Simulation summary

formula & space group & system & experiment & method & result \\
\hline
Pd3InSn & C2/m & - & - & DFT-PBEsol & average DOS within approximately ±0.2 eV of the Fermi level 0.308 states/eV per atom; Hill-averaged shear modulus GH 32.11 GPa; polycrystalline Young's modulus (Hill) 89.56 GPa; isotropic Poisson ratio (VRH) 0.395; aggregate compressional wave velocity VP 4.111 km/s; vt (polycrystal) 1.716 km/s \\
uranium diarsenide & P4/nmm & - & ordered moment = 1.6 μB (for U, 4.2 K) & DFT-HSE06 & average DOS within approximately ±0.2 eV of the Fermi level 0.311 states/eV per atom; electron spin polarization in an energy window around EF 29.18 %; maximum local spin moment 1.839 μ_B \\
TiWNi2Si2 & P21/m & (010) slab, 9.0 Å thick layer & - & GAM & average DOS within approximately ±0.2 eV of the Fermi level 0.741 states/eV per atom \\
BaRh2In & R-3m & (11-20) slab, 4.6 Å thick layer & - & DFT-PBEsol & average DOS within approximately ±0.2 eV of the Fermi level 1.026 states/eV per atom \\